Simulation summary

| formula | system | theory | largest pinhole diameter after desorption of the least strongly bound molecule [angstrom] | fractional surface coverage by the molecules' van der Waals spheres | diameter of the largest pinhole in the layer [angstrom] | mean molecular height above the surface, measured to the topmost atom [angstrom] |
|---|---|---|---|---|---|---|
| Ru (0001), bare | full inhibitor layer of CF3C2H4SH (bound by CF3C2H4SH → C3H4SF3* + ½ H2), 1.57 nm² cell, 5.7 molecules per nm² | r²SCAN+rVV10 | 2.9 | 1 | 0.1 | 6.9 |